Simulation summary

At the dielectric-dependent PBE0 level, the interface between a-Al0.7Zr0.3O1.2N0.3 and Ge (remark: a learned potential made the glass; this method failed its lab check) shows a calculated insulator gap of 5.180 eV.
According to dielectric-dependent PBE0, the interface between a-BaO and InGaAs2 (remark: a learned potential made the glass; this method failed its lab check) has a calculated insulator gap of 3.697 eV.
At the dielectric-dependent PBE0 level, amorphous Ta0.8Dy0.2O2.3 on 4H-SiC (remark: a learned potential made the glass; 4f levels left out) shows a calculated insulator gap of 5.625 eV.
According to dielectric-dependent PBE0, amorphous Hf0.9Al0.1O1.67N0.19 on GaN (remark: a learned potential made the glass) has a calculated insulator gap of 5.515 eV.